DFT results

NaBaP [P-62m], (10-10) surface, 13.6 Å film / PBEsol / conduction band minimum below the vacuum level 1.80 eV
InSbTe3, Pb substituting for Sb in a sheet, 25% Pb / PBEsol / thickness excluding van der Waals radii 7.201 Å / ⟨d⟩ from the doped site to its 6 NNs 3.129 Å / change in the in-plane area per atom -0.905 %
In2TeS [Pmn21], (110) surface, 7.8 Å film / PBE / ionization potential 5.41 eV
B1 FNa, Cd on the Na site, 1/16 substitution / PBE / length of lattice vector a 4.750 Å / ⟨d⟩ from the doped site to its 6 NNs 2.491 Å / relative change in mean atomic volume 3.584 %